First-principles data

PBEsol on HSE06 geometries predicts that a substitutional F impurity at the O site (F_O) in monoclinic hafnium oxide (charge 0, spin 1/2, on the O site with 3 Hf at a mean 2.08 Å, about C1 symmetry, nucleus: Hf with 7 O at 2.07 to 2.25 Å, 3.2 Å from the atom with the most spin) (remark: hardly checked against measurements for such a metal; the orbital term is left out, and may be large; the isotropic part lacks core polarization) has an isotropic hyperfine coupling constant of ¹⁷⁷Hf of -10.2 MHz and a dipolar ¹⁷⁷Hf hyperfine coupling constant T (A∥ = a_iso + 2T) of 5.23 MHz.